{"formula": "WTiS2Se2", "sg": "P-6m2, #187", "xc": "PBE+D3(BJ)", "E_f [eV atom⁻¹]": -0.92}
{"formula": "VTiSi", "sg": "F-43m, #216", "xc": "MACE-MPA-0 (machine-learned potential)", "remark": "without LO-TO splitting", "highest-frequency Γ mode without LO–TO splitting [cm^-1]": 366}
{"formula": "InGa3Se4", "sg": "P3m1, #156", "case": "-1.2% axial strain in the [11-20] direction", "xc": "PBE+D3(BJ)", "strain energy per atom [meV/atom]": 0.890, "uniaxial tensile stress (negative in compression) [GPa]": -0.937}
{"formula": "AuCuSn2", "sg": "P-31m, #162", "case": "+1.2% axial strain in the [1-100] direction", "xc": "PET-OMat-S (machine-learned potential)", "volume [A^3/atom]": 21.9}
{"formula": "Pb2SSe", "case": "two-dimensional (2D) nanosheet", "xc": "r²SCAN", "remark": "doubtful", "electron affinity [eV]": 2.67}
{"formula": "WMoO6", "sg": "P4/n, #85", "xc": "vdW-DF-cx", "remark": "doubtful", "hole effective mass m_h* harmonically averaged over directions [m0]": 1.822}
{"formula": "6H-SiC", "sg": "P63mc, #186", "case": "P63mc before relaxation", "xc": "MEAM (force field)", "ΔE relative to R3m [meV/atom]": -0.70}
{"formula": "Ba2BiTaO6", "sg": "Pmm2, #25", "case": "(100) plane strained biaxially by +1.5%", "xc": "GGA-PBE", "volume [A^3/atom]": 18.7}
{"formula": "TaW3C2N2", "sg": "Pmm2", "case": "+1% biaxial strain in the (001) plane", "xc": "GGA-PBEsol", "volume [A^3/atom]": 10.5}
{"formula": "Sr4As2O", "sg": "I4/mmm, #139", "case": "-1.5% axial strain in the [110] direction", "xc": "revPBE", "volume [A^3/atom]": 28.6}
{"formula": "Sb2S3", "case": "sheet", "xc": "SCAN", "IP [eV]": 6.09}
{"formula": "CsBa2PI2", "sg": "P-6m2, #187", "xc": "LDA", "lattice constant a [Å]": 4.581, "unit-cell parameter c [Å]": 13.44, "ρ_calc [g/cm³]": 4.706, "nearest-neighbor distance averaged over all atoms [Å]": 3.395, "shortest P–X distance (X in the first shell) [Å]": 3.163, "largest P–ligand distance in the first coordination shell [Å]": 3.163}
{"formula": "VWO5", "sg": "Pmn21", "xc": "GGA-PBEsol", "volume [A^3/atom]": 12.6}
{"formula": "PdSi", "sg": "Pm-3m", "xc": "LDA", "ρ_calc [g/cm³]": 8.198, "nearest-neighbor distance averaged over all atoms [Å]": 2.606, "lattice constant a [Å]": 3.009, "mean distance between the palladium site and the 12 closest atoms [Å]": 2.740, "measured": "PdSi (Pnma): density 7.69 g/cm³"}
{"formula": "hexagonal-diamond Ge", "sg": "P63/mmc, #194", "case": "+2.4% axial strain along [11-20] at fixed cross-section", "xc": "r²SCAN", "wavenumber of the lowest-lying optical phonon at the Brillouin zone centre (negative if imaginary) [cm^-1]": 56.28}
{"formula": "Hf2TaS3Te3", "sg": "Cm", "xc": "rev-vdW-DF2", "volume [A^3/atom]": 24.6}